crystal & symmetry & system & functional & result \\
\hline
Ti3AlC & C2/m & Au-on-Al substitution, 1 out of 7 & BEEF-vdW & density of states within about 0.4 eV of the Fermi level 0.691 states/eV per atom \\
In6NPAs4 & Pm & Te-on-As substitution (site 2 of 4), 1 out of 8 & r²SCAN+D3(BJ)+SOC & substitution energy 0.22 eV \\